C dangling bond with three Si back bonds near the interface of SiO2 on 4H-SiC{0001} polar faces, 0.8 Å into the 4H-SiC from interface 2, the C face, (000-1), of 4H-SiC against SiO2, total charge -1, reaction: C-H + H in a bond of the channel → bare C + H2; r²SCAN + transition-state theory with a kT/h prefactor (remark: one path at one site in one model; the same calculation in HSE06 missed its lab check); common logarithm of the forward rate coefficient in s⁻¹, with zero-point correction, at 125 °C: 2.6; common logarithm of the forward rate coefficient in s⁻¹, with zero-point correction, at 400 °C: 7.0; common logarithm of the zero-point-corrected back-reaction rate in s⁻¹ at 125 °C: 3.3; common logarithm of the zero-point-corrected back-reaction rate in s⁻¹ at 400 °C: 7.5
an N dangling bond (backed by two Si and one Ga) near the interface of Si3N4 on the polar faces of GaN, 1.3 Å into the amorphous Si3N4 from interface 1, the Ga face, (0001), of GaN against Si3N4, total charge +1, reaction: N-H + H on an anion → bare N + H2; HSE06 + transition-state theory with a kT/h prefactor (remark: one path at one site in one model; the bonds that change differ from those named; more than one step, with one saddle converged; a lower spin state wasn't relaxed; no saddle lies above both ends; not checked against measurements); common logarithm of the forward rate coefficient in s⁻¹, with zero-point correction, at 125 °C: -50.6; common logarithm of the forward rate coefficient in s⁻¹, with zero-point correction, at 400 °C: -24.4